Simulation summary

Compound & Space group & Case & Functional & Remark & Isotropic ⁹¹Zr hyperfine coupling a [MHz] \\
\hline
monoclinic ZrO2 & P21/c & Ca on Zr's site next to Si on Zr's site, charge -1, spin 1/2, about C1 symmetry, nucleus: Zr with 7 O at 2.03 to 2.24 Å, 2.22 Å from the atom with the most spin & r2SCAN on HSE06 geometries & this charge is never the stable one; the isotropic part is numerically unsure by about 3 MHz; the isotropic part lacks core polarization; in a test radical the isotropic part was over 25% off the all-electron value & 7.02 \\